1. RbKMoCl4Br2 in C2, -2.4% uniaxial strain along [001]: HISS maximum atom-resolved spin moment 1.566 μ_B